At the r²SCAN level, an O atom (bonded to 3 In and 1 Zn; 3.15 Å from the defect) at an O vacancy (charge +2; the missing O was bonded to 1 In and 2 Zn; nearest metals Zn at 2.0 Å, Zn at 2.1 Å, In at 2.3 Å, Zn at 3.2 Å and In at 3.6 Å) in amorphous InZnO_x (In/Zn = 5/1) (remark: not checked against measurements; a learned potential made the glass; without the cell's charged background, about 0.2 eV higher per unit of positive charge; with the core hole its sign may differ) shows an initial-state O 1s core-level binding energy shift relative to the O average in the defect-free film of 0.00 eV and a change in the atom's initial-state O 1s binding energy on introducing the defect of 0.14 eV.
According to r²SCAN, an O atom (bonded to 3 Ga; 3.17 Å from the defect) at an O vacancy holding one H (charge +1; as H on metal; the missing O was bonded to 2 Ga; nearest metals Ga at 1.8 Å, Ga at 2.4 Å, Zn at 2.7 Å, Ga at 2.9 Å and Zn at 3.0 Å) in a-InGaZnO (In:Ga:Zn = 1:4:1) (remark: not checked against measurements; a learned potential made the glass; without the cell's charged background, about 0.2 eV higher per unit of positive charge; with the core hole its sign may differ) has an initial-state O 1s core-level binding energy shift relative to the O average in the defect-free film of 0.26 eV and a change in the atom's initial-state O 1s binding energy on introducing the defect of -0.08 eV.
According to r²SCAN, an O atom (bonded to 2 In and 1 Ga; 3.38 Å from the defect) at an O vacancy holding two H (charge 0; as two H on metals; the missing O was bonded to 3 In and 1 Ga; nearest metals Ga at 1.9 Å, In at 2.3 Å, In at 2.4 Å, In at 2.8 Å and Zn at 3.3 Å) in low-density amorphous structure of InGaZnO₄ at 5.53 grams per cubic centimetre (remark: not checked against measurements; a learned potential made the glass; includes a lasting rearrangement of the glass; with the core hole its sign may differ) has an initial-state O 1s core-level binding energy shift relative to the O average in the defect-free film of -0.19 eV and a change in the atom's initial-state O 1s binding energy on introducing the defect of 0.05 eV.
At the r²SCAN level, an O atom (bonded to 3 Zn; 3.20 Å from the defect) at an O vacancy holding one H (charge +1; as H on metal; the missing O was bonded to 1 Ga and 2 Zn; nearest metals Ga at 1.7 Å, Zn at 2.0 Å, Zn at 2.2 Å, Zn at 2.9 Å and Zn at 3.8 Å) in amorphous Ga-Zn oxide (Ga:Zn = 1:1) (remark: not checked against measurements; a learned potential made the glass; without the cell's charged background, about 0.2 eV higher per unit of positive charge; with the core hole its sign may differ) shows an initial-state O 1s core-level binding energy shift relative to the O average in the defect-free film of -0.46 eV and a change in the atom's initial-state O 1s binding energy on introducing the defect of 0.34 eV.
According to r²SCAN, an O atom (bonded to 2 In, 1 Ga and 1 Zn; 3.06 Å from the defect) at an O vacancy holding one H (charge -1; as H on metal; the missing O was bonded to 1 In, 2 Ga and 1 Zn; nearest metals Ga at 1.8 Å, Ga at 2.2 Å, In at 2.5 Å, Ga at 3.0 Å and Zn at 3.2 Å) in amorphous In-Ga-Zn oxide (In:Ga:Zn = 3:2:1) (remark: not checked against measurements; a learned potential made the glass; it may ionize in a larger cell; metals trap two of the electrons, and in HSE06 such forms are almost never as stable as charge +1; includes a lasting rearrangement of the glass; without the cell's charged background, about 0.2 eV higher per unit of positive charge; with the core hole its sign may differ) has an initial-state O 1s core-level binding energy shift relative to the O average in the defect-free film of 0.13 eV and a change in the atom's initial-state O 1s binding energy on introducing the defect of -0.28 eV.
According to r²SCAN, an O atom (neighbours Ga at 1.78 Å (which has 4 O), In at 2.11 Å (5 O), In at 2.15 Å (6 O); 2.78 Å from the defect) at an O vacancy holding one H (charge +1; as H on metal; the missing O was bonded to 3 Ga; nearest metals Ga at 1.6 Å, Ga at 2.8 Å, Ga at 2.9 Å, In at 3.1 Å and Ga at 3.5 Å) in amorphous In-Ga oxide (In:Ga = 1:2) (remark: not checked against measurements; a learned potential made the glass; without the cell's charged background, about 0.2 eV higher per unit of positive charge; with the core hole its sign may differ) has an initial-state O 1s core-level binding energy shift relative to the O average in the defect-free film of -0.55 eV and a change in the atom's initial-state O 1s binding energy on introducing the defect of -0.51 eV.
At the r²SCAN level, an O atom (bonded to 2 In and 1 Ga; 2.73 Å from the defect) at an O vacancy with one H 2.7 Å away (charge -1; as H on metal; the missing O was bonded to 4 In; the metals nearest to the vacant site are In at 1.9 Å, In at 2.3 Å, In at 2.6 Å, In at 2.7 Å and In at 2.8 Å) in a-InGaZnO (In:Ga:Zn = 3:1:1) (remark: not checked against measurements; a learned potential made the glass; it may ionize in a larger cell; metals trap two of the electrons, and in HSE06 such forms are almost never as stable as charge +1; without the cell's charged background, about 0.2 eV higher per unit of positive charge; with the core hole its sign may differ) shows an initial-state O 1s core-level binding energy shift relative to the O average in the defect-free film of 0.00 eV and a change in the atom's initial-state O 1s binding energy on introducing the defect of 0.27 eV.
According to r²SCAN, an O atom (bonded to 1 In, 1 Ga and 1 Zn; 3.11 Å from the defect) at interstitial H (charge -1; as a hydroxyl; nearest metals Zn at 2.6 Å, Zn at 2.6 Å, In at 2.6 Å, In at 2.8 Å and In at 2.8 Å) in a-InGaZnO (In:Ga:Zn = 2:1:3) (remark: not checked against measurements; a learned potential made the glass; it may ionize in a larger cell; metals trap two of the electrons, and in HSE06 such forms are almost never as stable as charge +1; includes a lasting rearrangement of the glass; without the cell's charged background, about 0.2 eV higher per unit of positive charge; with the core hole its sign may differ) has an initial-state O 1s core-level binding energy shift relative to the O average in the defect-free film of 0.23 eV and a change in the atom's initial-state O 1s binding energy on introducing the defect of 0.00 eV.
According to r²SCAN, an O atom (bonded to 1 In and 2 Ga; 2.54 Å from the defect) at an O vacancy (charge +2; the missing O was bonded to 1 In, 2 Ga and 1 Zn; nearest metals In at 2.1 Å, Zn at 2.3 Å, Ga at 2.4 Å, Ga at 2.4 Å and In at 2.8 Å) in a-InGaZnO (In:Ga:Zn = 1:3:2) (remark: not checked against measurements; a learned potential made the glass; without the cell's charged background, about 0.2 eV higher per unit of positive charge; with the core hole its sign may differ) has an initial-state O 1s core-level binding energy shift relative to the O average in the defect-free film of 0.19 eV and a change in the atom's initial-state O 1s binding energy on introducing the defect of 0.44 eV.
At the r²SCAN level, an O atom (bonded to 4 In; 2.78 Å from the defect) at interstitial H (charge -1; as H on metal; nearest metals Ga at 1.7 Å, In at 1.9 Å, In at 2.9 Å, In at 3.2 Å and Ga at 3.6 Å) in amorphous InGaO_x (In/Ga = 2/1) (remark: not checked against measurements; a learned potential made the glass; usually not the lowest form at this charge; without the cell's charged background, about 0.2 eV higher per unit of positive charge; with the core hole its sign may differ) shows an initial-state O 1s core-level binding energy shift relative to the O average in the defect-free film of 0.46 eV and a change in the atom's initial-state O 1s binding energy on introducing the defect of 0.06 eV.
At the r²SCAN level, an O atom (neighbours In at 2.19 Å (which has 6 O), In at 2.19 Å (6 O), In at 2.26 Å (6 O), In at 2.39 Å (6 O); 2.49 Å from the defect) at interstitial H (charge -1; as H on metal; nearest metals Zn at 1.6 Å, In at 1.9 Å, Zn at 2.1 Å, Zn at 2.6 Å and Zn at 3.2 Å) in amorphous InZnO_x (In/Zn = 1/2) (remark: not checked against measurements; a learned potential made the glass; usually not the lowest form at this charge; without the cell's charged background, about 0.2 eV higher per unit of positive charge; with the core hole its sign may differ) shows an initial-state O 1s core-level binding energy shift relative to the O average in the defect-free film of -0.67 eV and a change in the atom's initial-state O 1s binding energy on introducing the defect of -0.51 eV.
According to r²SCAN, an O atom (bonded to 3 In; 2.91 Å from the defect) at an O vacancy holding one H (charge -1; as H on metal; the missing O was bonded to 3 In and 1 Ga; nearest metals Ga at 1.7 Å, In at 1.9 Å, In at 2.4 Å, In at 2.5 Å and In at 3.6 Å) in amorphous InGaO_x (In/Ga = 3/1) (remark: not checked against measurements; a learned potential made the glass; it may ionize in a larger cell; metals trap two of the electrons, and in HSE06 such forms are almost never as stable as charge +1; without the cell's charged background, about 0.2 eV higher per unit of positive charge; with the core hole its sign may differ) has an initial-state O 1s core-level binding energy shift relative to the O average in the defect-free film of -0.38 eV and a change in the atom's initial-state O 1s binding energy on introducing the defect of -0.24 eV.